Calculated properties

Formula & Space group & Case & Theory & Remark & Result \\
\hline
amorphous In-Ga-Zn oxide (In:Ga:Zn = 1:4:1) & - & Ga atom (bonded to 5 O; to 4 O without the defect; 2.53 Å from the defect) at interstitial H (charge -1; as a hydroxyl; nearest metals Zn at 2.4 Å, Ga at 2.5 Å, Zn at 2.6 Å, Ga at 2.6 Å and In at 3.1 Å) & r2SCAN & such values missed their lab check; a learned potential made the glass; metals trap two of the electrons, and in HSE06 such forms are almost never as stable as charge +1; includes a lasting rearrangement of the glass & quadrupole coupling C_Q of ⁷¹Ga 14.9 MHz; field-gradient asymmetry η 0.76 \\
second intermediate in the aqueous cleavage of the Si-Si bond of SiF3-SiF3 (a cluster model of silicon) by water & - & 3 further explicit waters, in pure water, associative path; at this point: adduct & B3LYP-D4/C-PCM & - & Si-Si distance (bond to the leaving group) 2.342 Å; Si-O distance (new bond) 1.676 Å; angle between the new bond and the bond to the leaving group 120 degrees \\
a 2-atom Ru cluster on bare Si(100), with buckled dimers (p(2×2)) & - & lowest form found, including any reaction with the surface & rev-vdW-DF2 & the same calculation in r2SCAN+rVV10 missed its lab check; an atom lies within the surface; the lowest form lies wholly beneath the top layer; it reacts with the surface, and a lower structure may well be missing & binding energy per atom against isolated adatoms (positive if bound) -0.70 eV; energy per atom relative to the bulk metal 0.16 eV; binding energy per atom against free atoms (positive if bound) 7.00 eV \\
rutile SnO2 & P42/mnm & Cu on Sn's site, net spin 3 μB at charge 0 and 2 μB at charge -1 & DD-r2SCAN + one-dimensional multiphonon theory with HSE06 coupling & the spin is unsure; the carrier changes its orbital on the way; from an extrapolated curve; near or past the s-wave limit, so it only shows fast capture; such values missed their lab check badly, and real capture can be far faster & direct multiphonon capture cross-section at 300 K (hole capture at charge -1) 9.4e-13 cm² \\
Ta(CH2)(CH3)2Cl2 + OH abstraction channel of the gas-phase O + Ta(CH3)3Cl2 reaction & - & - & transition-state theory with Eckart tunneling on ωB97M-V//ωB97X-D3(BJ) & not checked against measurements; in ωB97M-V at 300 °C it's limited by collisions, so only an upper bound; overstated, as the saddle lies below the reactants; the pair may be trapped as a complex & log10 of the rate constant in cm³ molecule⁻¹ s⁻¹ (100 °C, high-pressure limit) -9.2; log10 of the rate constant in cm³ molecule⁻¹ s⁻¹ (200 °C, high-pressure limit) -9.2; log10 of the rate constant in cm³ molecule⁻¹ s⁻¹ (300 °C, high-pressure limit) -9.2; log10 of the rate constant in cm³ molecule⁻¹ s⁻¹ (400 °C, high-pressure limit) -9.1 \\
reaction Ru(Me-amd)(CO)* → Ru(CO)* + Me-amd* on Ru(10-15) precovered with 11.8 O per nm² & - & 1.35 nm² cell, Me-amd: N,N'-dimethylacetamidinate & optB88-vdW//rev-vdW-DF2 & the same calculation in rev-vdW-DF2 missed its lab check on clean surfaces' barriers; the layer rearranges into a higher form than its reference, and a lower one may exist; the saddle has no imaginary mode on a rigid slab; the search may have missed a lower arrangement of the layer; DFT didn't follow the whole path & reverse activation barrier from the separately adsorbed products 2.66 eV \\
amorphous phase of As2Se3 & - & one N2 molecule, at one cell's lowest site, centred 2.76 Å from the nearest atom of the undisturbed glass, closest contact N to Se 3.13 Å & PBE0-D3(BJ) on r2SCAN+rVV10 geometries & not checked against measurements; a learned potential made the glass & solution energy (from the free gas, negative if bound) 0.01 eV \\
ZrO2 in the tetragonal P42/nmc structure with Al replacing 6.25% of the cations and Cl replacing 3.12% of the anions & - & stress-free, one quasi-random Zr30Al2O62Cl2 cell & LDA & the same calculation in r2SCAN+rVV10 missed its lab check & energy relative to the polar Pca21 phase -9.5 meV per formula unit \\
perovskite BaZrO3 with 1 Ga for Zr and 1 Nb for Zr in 8 formula units & - & lowest arrangement found, stress-free, space group C2/m, pseudocubic axes a ≤ b ≤ c, single domain at 0 K and fixed strain & r2SCAN+rVV10 with PBEsol's Born charges and ε∞ & not checked against measurements; its symmetry isn't settled & permittivity between fields of ±1 MV/cm (along c) 78.2; polarization induced by 1 MV/cm (along c) 6.84 μC/cm²; energy density stored at 1 MV/cm (along c) 2.25 J/cm³ \\
InAlP2 & #115 & point defect Rh_In & HSE06 & a charge may not be stable & highest stable charge 2 e \\
monoclinic HfO2 & P21/c & C on O's site next to a vacancy of O, on the O site with 4 Hf neighbours at a mean 2.20 Å and the O site with 3 Hf neighbours at a mean 2.08 Å, net spin 1 μB at charge -1 and 0 μB at charge -2, in a metastable form at charge -2 & r2SCAN + one-dimensional multiphonon theory with HSE06 coupling & such values missed their lab check badly, and real capture can be far faster & direct multiphonon capture cross-section at 300 K (electron capture at charge -1) 5.3e-19 cm² \\
amorphous indium zinc oxide with an atomic In:Zn ratio of 5:1 & - & In atom (bonded to 6 O at 2.10 to 2.29 Å) (the higher in coupling of 2 such), defect-free, quenched sample 6 & HSE06 on r2SCAN geometries & such values missed their lab check, which had only other elements; a learned potential made the glass; the sign means little, as η is near 1 & quadrupole coupling C_Q of ¹¹⁵In 109 MHz \\
cubic Sc2O3 & Ia-3 & Zr on Sc's site, charge -1, on the Sc site with 6 O at 2.08 to 2.16 Å, atom: Sc with 6 O at 2.06 to 2.36 Å, 3.4 Å from the defect & HSE06 ΔSCF on r2SCAN geometries & such values missed their lab check, which had only other elements & core-level Sc 2p binding-energy shift (relative to the same site in the perfect crystal) -2.30 eV; core-level Sc 2p binding-energy shift (relative to the mean over Sc's sites in the perfect crystal) -2.33 eV \\
corundum (Al2O3) & - & nearest-neighbor Mg_Al–Mg_Al pair, charge -1, spin 1/2, about C1 symmetry, nucleus: O with 3 Al at 1.84 to 1.92 Å and 1 Mg at 2.13 Å, 2.55 Å from the atom with the most spin & DD-PBE0 on HSE06 geometries & - & isotropic ¹⁷O hyperfine coupling a -8.73 MHz; axial ¹⁷O hyperfine coupling b (A∥ = a + 2b) -7.85 MHz; quadrupole coupling eQVzz/h of ¹⁷O 3.34 MHz; net spin on the atom (in its Voronoi cell) 0.042 electrons \\
amorphous indium gallium oxide with an atomic In:Ga ratio of 1:2 & - & O atom (bonded to 2 In and 1 Ga; 3.02 Å from the defect) at an O vacancy holding one H (charge +1; as H on metal; the missing O was bonded to 3 Ga; nearest metals Ga at 1.9 Å, Ga at 1.9 Å, Ga at 2.6 Å, In at 3.2 Å and Ga at 3.3 Å) & r2SCAN & such values missed their lab check; a learned potential made the glass & quadrupole coupling C_Q of ¹⁷O 5.54 MHz; field-gradient asymmetry η 0.17 \\
InP & - & nearest-neighbor P_In–P_In pair, charge -2 & r2SCAN & - & Bader charge of P (one atom 5.3 Å from the defect's centre) -0.68 e; Bader charge of In (mean over 2 atoms 6.4 Å from the defect's centre) 0.79 e; Bader charge of In (one atom 6.5 Å from the defect's centre) 0.79 e \\
the reaction Ti(N(CH3)2)3(Cp)* → Ti(N(CH3)2)2(Cp)* + N(CH3)2* on Si-terminated C54-TiSi2(111) precovered with 7.7 CH3 per nm² & - & 1.82 nm² cell & r2SCAN+rVV10//rev-vdW-DF2 & the same calculation in rev-vdW-DF2 missed its lab check on clean surfaces' barriers; the barrier may be too high, as the path starts above the reactants' lowest state; the surface itself rearranges; the layer rearranges into a higher form than its reference, and a lower one may exist; it binds differently on the clean surface & energy of the transition state less that on the clean surface, both relative to the gas 1.91 eV \\
amorphous Si3N4 surface terminated with 4.3 NH2 and 4.3 NH per nm² & - & etch step (*N)3Si(OH) + H2O(g) + H2O(g) → (*N)2Si(OH)2 + *NH + H2O(g) (H2O breaking the Si-N back bond, with a second H2O as the proton's relay), at the Si that starts bonded to O at 1.65, N at 1.73, N at 1.78 and N at 1.79 Å, whose 1.78 Å bond breaks, 1.16 nm² cell & HSE06-D3(BJ)//r2SCAN+rVV10 & not checked against measurements; a better way to the gas may need less; its edge-sharing tetrahedra may be unusually reactive; one patch of a glass that a learned potential made; one site of one small amorphous model; the surface is metastable, as it has a lower form & desorption energy of the gaseous product 0.48 eV \\
shorted thin-film capacitor of wurtzite-structured Al0.67Sc0.33N(0001) with Ti-terminated TiN(111) as top and bottom electrodes & - & 8 cation planes thick, ordered alloy with zigzag chains of the rarer cation, rock-salt TiN strained to fit the film, abrupt single-domain model, with Hf in place of all the outermost cations at its top interface, polarized toward the top interface, at the interface that the polarization points away from & r2SCAN+rVV10 & not checked against measurements; the electrode is strained by up to 5.6% & distance from the film's outermost cations to the electrode's first plane 2.46 Å; buckling of the electrode's first plane 0.08 Å; Bader charge of the nearer half of the electrode 5.76 e/nm²; mean Bader charge of the film's outermost N -2.18 e; greatest height of the film's N beyond its outermost cations 0.85 Å \\
amorphous Ru50Mo50 & - & melt-quenched & LDA on PBEsol geometries & a learned potential made the glass & density of states at the Fermi level 0.91 states/(eV atom) \\
hexagonal La2O3 & - & nearest-neighbor Zr_La–H_i pair, in its lowest form at each charge & r2SCAN & not checked against measurements & transition level above valence band (+2/0) 2.60 eV; pressure coefficient of the transition level's height above the valence band (+2/0) -5 meV/GPa; pressure coefficient of the transition level's depth below the conduction band (+2/0) 7 meV/GPa \\
reaction HfH(NH2)(Cp)* → HfH(Cp)* + NH2* on Hf/N-terminated HfN(100) & - & - & r2SCAN+rVV10//rev-vdW-DF2 & the same calculation in rev-vdW-DF2 missed its lab check & activation barrier from the adsorbed reactant 1.30 eV \\
amorphous Ga-Zn oxide (Ga:Zn = 1:1) & - & Zn atom (bonded to 4 O; 2.49 Å from the defect) at interstitial H (charge -1; as a hydroxyl; nearest metals Zn at 2.4 Å, Zn at 2.4 Å, Zn at 2.5 Å, Zn at 2.6 Å and Ga at 2.7 Å) & r2SCAN & not checked against measurements; a learned potential made the glass; metals trap two of the electrons; includes a lasting rearrangement of the glass; without the cell's charged background, about 0.2 eV higher per unit of positive charge; with the core hole its sign may differ & initial-state Zn 1s binding-energy shift (relative to its element's mean in the defect-free film) -0.79 eV; initial-state Zn 1s binding-energy shift (relative to the same atom without the defect) -0.29 eV \\
Ta2C & P-3m1 & Re migration by the vacancy mechanism, on Ta's site, paired with a vacancy of Ta & optB86b-vdW on r2SCAN geometries & not checked against measurements; a structure wasn't relaxed in its final electronic state & solute-vacancy binding energy (positive if they attract) 0.24 eV \\